With LDA, we obtain for the (0 1 0) face of BaAg [Pnma, No. 62] (4.9 Å film) (remark: doubtful) a work function of 2.71 eV.

With r2SCAN+D3(BJ)-ATM, we obtain for Mg₂ScSn₃ [Cmmm, No. 65] a formation energy of -0.32 eV per atom.